Crystal & Case & Functional & Remark & Result \\
\hline
free-standing single-layer graphene & one impact of a neutral 15 eV Ar atom, normal impact, aim point at in-plane distances of 1.10 and 1.11 Å from two outermost-layer C atoms, sample at 0 K, depths referenced to the topmost host atom, negative outward & r2SCAN molecular dynamics & one trajectory, not a mean & E$_{kin}$ of the projectile at 1.3 fs 15.02 eV; E$_{kin}$ of the projectile at 9 fs 14.64 eV; E$_{kin}$ of the projectile at 16.9 fs 11.80 eV; E$_{kin}$ of the projectile at 27.2 fs 2.74 eV; E$_{kin}$ of the projectile at 29.7 fs 1.27 eV; E$_{kin}$ of the projectile at 63.5 fs 1.35 eV \\
rearranged amorphous Si$_3$N$_4$ with F and NH & one impact of a neutral 25 eV Br atom, normal incidence, aimed 0.1 Å from the highest Si atom, on a line passing 0.69 Å from an F 0.6 Å above the top and 0.10 Å from an Si 0.8 Å below the top, slab at 0 K, depths below the host's highest atom, negative above it & r2SCAN molecular dynamics & one trajectory, not a mean; a learned potential made the glass & E$_{kin}$ of the projectile at 1.2 fs 25.08 eV; E$_{kin}$ of the projectile at 9.3 fs 25.06 eV; E$_{kin}$ of the projectile at 17.4 fs 24.60 eV; E$_{kin}$ of the projectile at 25.5 fs 20.61 eV; E$_{kin}$ of the projectile at 29.2 fs 17.16 eV; E$_{kin}$ of the projectile at 35.3 fs 12.94 eV \\
bare TiN(100) & one impact of a neutral 50 eV Ar atom, incident along the normal, aimed at a point 0.1 Å from the middle of the widest gap between the top atoms, on a line that passes 1.40 Å from N at the top and 1.58 Å from N at the top, slab at 0 K, depths below the host's highest atom, negative above it & r2SCAN molecular dynamics & one trajectory, not a mean & E$_{kin}$ of the projectile at 29.7 fs 11.76 eV; E$_{kin}$ of the projectile at 94.5 fs 2.49 eV; E$_{kin}$ of the projectile at 137.8 fs 6.54 eV; E$_{kin}$ of the projectile at 159.8 fs 7.86 eV; E$_{kin}$ of the projectile at 190.6 fs 8.02 eV \\
initially bare Si(100), with buckled dimers (p(2×2)), after adding 13.5 Cl per nm² & one impact of a neutral 25 eV Ar atom, incident along the normal, on a line that passes 1.76 Å from Cl 2.7 Å below the top and 1.50 Å from Si 7.7 Å below the top, slab at 0 K, depths below the host's highest atom, negative above it & r2SCAN molecular dynamics & one trajectory, not a mean & E$_{kin}$ of the projectile at 1.2 fs 25.02 eV; E$_{kin}$ of the projectile at 7.1 fs 24.95 eV; E$_{kin}$ of the projectile at 13 fs 24.52 eV; E$_{kin}$ of the projectile at 19.1 fs 23.27 eV; E$_{kin}$ of the projectile at 25.3 fs 21.48 eV; E$_{kin}$ of the projectile at 31.7 fs 20.60 eV \\
bare MgO(100) & one impact of a neutral 5 eV H atom, incident along the normal, aimed at a point 0.1 Å from the highest Mg atom, on a line that passes 0.10 Å from Mg at the top and 0.09 Å from O 2.1 Å below the top, slab at 0 K, depths below the host's highest atom, negative above it & r2SCAN molecular dynamics & one trajectory, not a mean & E$_{kin}$ of the projectile at 12.7 fs 4.48 eV; E$_{kin}$ of the projectile at 14.8 fs 4.48 eV; E$_{kin}$ of the projectile at 17 fs 4.42 eV \\